DFT results

## Pd5 Te1 Y1 (No. 123), substitutional lanthanum impurity at the yttrium site, 1/4 substitution
r²SCAN results
substitutional energy: 0.53 eV

## MnBeSe2 (P-4m2)
r²SCAN results
polycrystalline shear modulus in the Voigt-Reuss-Hill approximation: 27.73 GPa
VRH Young's modulus: 72.98 GPa
highest spin moment of any atom: 4.406 μ_B
Poisson's ratio (Voigt–Reuss–Hill average): 0.316
aggregate compressional wave velocity V<sub>P</sub>: 4.863 km/s
isotropic aggregate V<sub>S</sub>: 2.524 km/s